Computed values

- H-saturated diamond(111) with a single H bonded to each surface C atom, ordered monolayer of the alkene C8H8 (C-H* + R-CH=CH2 → C-CH2CH2R*, R = phenyl): optB88-vdW on rev-vdW-DF2 geometries (remark: not checked against measurements; a small difference, which magnifies errors) reaction energy per added molecule (on going from 3.65 to 4.56 per nm², negative if favourable) -1.4 eV, reaction energy per added molecule (on going from 4.56 to 5.21 per nm², negative if favourable) 2.5 eV
- adsorbate-free Ta(110) surface, ordered monolayer of the carboxylic acid C13H26O2 (R-COOH → RCOO* + ½ H2, R = dodecyl): r2SCAN+rVV10 on rev-vdW-DF2 geometries (remark: not checked against measurements; a small difference, which magnifies errors; at one density or more, a carboxylate has bent over, and binds through its carbon too) reaction energy per added molecule (on going from 3.72 to 4.35 per nm², negative if favourable) -3.5 eV, reaction energy per added molecule (on going from 4.35 to 5.21 per nm², negative if favourable) -3.2 eV